Simulation summary

formula & space group & case & theory & result \\
\hline
TiCoCu & P4/nmm & Pt substituting for Cu, 1 in 8 & GGA-PBEsol & density of states N(E) averaged over approximately E$_{F}$ ± 0.4 eV 0.775 states/eV per atom; near-E$_{F}$ spin polarization -31.01 %; net magnetic moment of the simulation cell (spin only) 5.808 Bohr magnetons; highest spin moment of any atom 1.239 Bohr magnetons \\
orthorhombic Ni$_{3}$Pt$_{4}$Co$_{3}$Fe$_{6}$ & Cmmm & chromium substitutional on iron (Cr$_{Fe}$) (next to 2 Co, 4 Fe, 2 Ni and 4 Pt), 1/12 substitution & HSE06 & density of states N(E) averaged over approximately E$_{F}$ ± 0.4 eV 0.271 states/eV per atom; near-E$_{F}$ spin polarization -27.73 %; net magnetic moment of the simulation cell (spin only) 59.61 Bohr magnetons; highest spin moment of any atom 3.491 Bohr magnetons \\
CuAl2-type FeGe$_{2}$ & - & hafnium substitutional on iron (Hf$_{Fe}$), 1/8 substitution & GGA-PBEsol & density of states N(E) averaged over approximately E$_{F}$ ± 0.4 eV 0.562 states/eV per atom; near-E$_{F}$ spin polarization -29.22 %; highest spin moment of any atom 1.774 Bohr magnetons \\
hexagonal AuTi$_{4}$SbN$_{2}$ & P$\bar{6}$m2 & neutral nitrogen vacancy defect (v$_{N}$), supercell of 32 atoms & HSE12 & density of states N(E) averaged over approximately E$_{F}$ ± 0.4 eV 0.459 states/eV per atom \\
WC-type MoC & - & germanium substitutional on molybdenum (Ge$_{Mo}$), 1/18 substitution & HSE06 & density of states N(E) averaged over approximately E$_{F}$ ± 0.4 eV 0.205 states/eV per atom \\
rhombohedral TaCa$_{3}$O$_{6}$ & R$\bar{3}$ & neutral native oxygen interstitial (O$_{i}$), supercell of 40 atoms & v2-sregTM & density of states N(E) averaged over approximately E$_{F}$ ± 0.4 eV 0.568 states/eV per atom \\
rhombohedral ZnNi$_{2}$IrSc$_{4}$ & R$\bar{3}$m & - & WC & density of states N(E) averaged over approximately E$_{F}$ ± 0.4 eV 0.668 states/eV per atom \\
monoclinic ZrSi$_{2}$ & C2/c & gold substitutional on silicon (Au$_{Si}$) (next to 4 Si and 4 Zr), 1/20 substitution & r²SCAN & density of states N(E) averaged over approximately E$_{F}$ ± 0.4 eV 0.230 states/eV per atom \\